Calculated properties

In the lab, CdF2 (fluorite, Fm-3m) shows an electron affinity of 4 eV (single crystal, photoemission yield). According to HSE06@PBE, a fluorite cadmium(II) fluoride(110) slab (Fm-3m) (film 5.6 angstroms in thickness) has an electron affinity of 3.70 eV. According to SCAN, Mo3Re (P4/mmm) has a density of states within about 0.4 eV of the Fermi level of 0.734 states/eV per atom. According to DFT (PBEsol), a (100) slab of Mg3Zn2O5 (roughly 13 Å in thickness, a {211} face of the cubic parent, outermost zinc substituted with copper) has a density of states within about 0.2 eV of the Fermi level of 0.309 states/eV per atom, a spin polarisation near the Fermi level of -83.50 % and a largest spin moment on one atom of 0.359 μB. At the DFT (PBEsol) level, Se replacing Sb in Ga2Al2SbAs3 (P-4m2) (sublattice concentration 1/4) shows a lattice constant a of 4.099 Å, a lattice constant c of 11.57 Å, a mean distance from the doped site to its 4 nearest neighbours of 2.567 Å and a change in volume per atom of -0.610 %. According to DFT (PBEsol), NiAg2Al5 (Pmm2) has a formation energy of -0.11 eV per atom. According to DFT-LDA, a (10-10) slab of MgTe (magnesium telluride) (t ≈ 7 Å, outermost Te atoms replaced with S) has a calculated smallest direct gap of 1.288 eV. According to DFT (PBEsol), K replacing Ca in CaCd2P2 (P-3m1) (sublattice concentration 1/6) has a lattice constant a of 4.260 Å, a lattice constant c of 7.008 Å, a mean distance from the doped site to its 6 nearest neighbours of 3.078 Å and a change in volume per atom of 1.511 %. According to DFT (PBEsol), a TiGeSi(110) slab (Fdd2) (film 4.2 angstroms in thickness) has a density of states within about 0.2 eV of the Fermi level of 0.745 states/eV per atom. At the HSE06 hybrid DFT level, Mg5S3Te2 (I-4m2) shows a calculated smallest direct gap of 2.857 eV. At the r2SCAN+D3(BJ) level, a neutral N vacancy (next to 1 Sc and 5 Y) in Sc3Y2N5 (I4/mmm) (50-atom cell) (remark: doubtful) shows a net spin moment of the cell of 0.000 μB and a largest spin moment on one atom of 0.000 μB. According to B3LYP, ZrGe2Si3O12 (P1) has a calculated band gap of 6.57 eV. At the DFT (PBEsol) level, D022 titanium trialuminide shows a volume of 15.6 Å³ per atom. According to rev-vdW-DF2, a nanosheet of WMoSe3Te (C2/m) (1L) (remark: doubtful) has an ionization potential of 5.50 eV. At the r2SCAN meta-GGA level, Y2Si3N4O3 (P-421m) (remark: doubtful: it includes the strain energy of another functional's geometry) shows a formation energy of -2.38 eV per atom. According to PBE+D3(BJ), a neutral vacant In site in alpha′-Ag3In (Pm-3m) (32-atom cell, Ag-rich growth conditions) (remark: doubtful: it includes the strain energy of another functional's geometry) has a formation energy of 1.13 eV. According to r2SCAN+D3(BJ), a nanosheet of Sb2S3 (antimony sulfide) (R-3m) (2-layer) has an ionization potential of 5.67 eV.